DFT results

LaIrCu4 [Cmmm] was studied in r2SCAN, where its net moment equals 0.0 μB per atom.
chalcopyrite LiInTe2 [I-42d] was studied in r²SCAN+rVV10, where its net moment equals 0.0 μB per atom.
Within BEEF-vdW, Al$_{4}$SrTb [R-3m] (remark: 4f moments left out) is found to have a net moment of 0.0 μB per atom.
Within r²SCAN+rVV10, Br$_{4}$Cl$_{3}$Pb$_{2}$Tl [C2/m] is found to have a net moment of 0.0 μB per atom.
NaLi3I3Cl [Pm-3m] was studied in HSE06, where its net moment equals 0.0 μB per atom.
ZrCoP [Pnma] was studied in r2SCAN, where its net moment equals 0.0 μB per atom.
Within r2SCAN, La$_{3}$Pd$_{4}$Zn$_{4}$ [Immm] is found to have a net moment of 0.0 μB per atom.
ClGaY [P-3m1] was studied in vdW-DF3-opt2, where its net moment equals 0.0 μB per atom.
Within PBEsol, AgLaPtSn$_{2}$ [P4/nmm] is found to have a net moment of 0.0 μB per atom.
K$_{3}$P$_{3}$W [Cmc2$_{1}$] was studied in r²SCAN+rVV10, where its net moment equals 0.0 μB per atom.
Within r2SCAN, K2NiF4-type cesium tetrachlorocadmate [I4/mmm] is found to have a net moment of 0.0 μB per atom.
Within r²SCAN+rVV10, As$_{2}$KNaRu$_{2}$ [P4mm] is found to have a net moment of 0.0 μB per atom.
Ir3Ga2Sn2 [I4/mmm] was studied in r2SCAN, where its net moment equals 0.0 μB per atom.
Within HSE06, rhombohedral lanthanum gallate [R-3c] is found to have a net moment of 0.0 μB per atom.
Within r²SCAN+rVV10, ThNCl [R-3m] is found to have a net moment of 0.0 μB per atom.
Al$_{3}$Ba [Pmmm] was studied in r2SCAN, where its net moment equals 0.1 μB per atom.
Within r²SCAN+rVV10, MoTcZr$_{2}$ [Fm-3m] is found to have a net moment of 0.0 μB per atom.
Within r2SCAN, AsFe$_{3}$P$_{2}$ [P2$_{1}$/c] is found to have a net moment of 0.0 μB per atom.
Within PBE, Ir2B2O [I4/mmm] is found to have a net moment of 0.0 μB per atom.
Within r2SCAN, As$_{3}$ScSe$_{6}$Ti$_{2}$ [P-31m] is found to have a net moment of 0.0 μB per atom.
CrB-type vanadium monoboride was studied in r²SCAN+rVV10, where its net moment equals 0.0 μB per atom.
P$_{5}$ReSiW$_{3}$ [Cm] was studied in r2SCAN, where its net moment equals 0.0 μB per atom.
Within r²SCAN+rVV10, BiCaCl$_{6}$Na [P312] is found to have a net moment of 0.0 μB per atom.
Within r²SCAN+rVV10, H$_{3}$SeY$_{2}$ [P4/nmm] is found to have a net moment of 0.0 μB per atom.
RuB (ruthenium monoboride) [P6$_{3}$/mmc] was studied in PBE, where its net moment equals 0.0 μB per atom.
Within r2SCAN, Ir$_{3}$Si$_{5}$Tb$_{2}$ [Ibam] (remark: 4f moments left out) is found to have a net moment of 0.0 μB per atom.
Rh$_{2}$Se$_{4}$Zn [Fd-3m] was studied in r2SCAN, where its net moment equals 0.0 μB per atom.
Within r2SCAN, AgAl$_{2}$GaOs$_{2}$ [P4mm] is found to have a net moment of 0.0 μB per atom.
Within r2SCAN, La2Os2I [P-6m2] is found to have a net moment of 0.0 μB per atom.
Ba$_{2}$Se$_{4}$Si [P2$_{1}$/m] was studied in r²SCAN+rVV10, where its net moment equals 0.0 μB per atom.
As$_{6}$Be$_{4}$Ca$_{3}$Zn$_{2}$ [C2/m] was studied in r²SCAN+rVV10, where its net moment equals 0.0 μB per atom.
Within r2SCAN, AlCu$_{2}$ [I4/mmm] is found to have a net moment of 0.0 μB per atom.